Simulation summary

We ran Boltzmann equation in r2SCAN+rVV10 on orthorhombic Ho₃GaTe₂ in Immm (remark: without scattering by electrons; metallic, and in good metals electrons carry most of the heat; the lattice part leaves out scattering by electrons, so may be too high) and found that its κL,max/κL,min (r2SCAN+vdW, 300 K) is 1.24, its vdW-corrected r2SCAN phonon thermal conductivity κph in the direction of poorest heat conduction at 300 K is 10.59 W m-1 K-1 and its BTE-calculated mean phonon thermal conductivity κph at 300 K using the r²SCAN functional is 11.87 W m-1 K-1.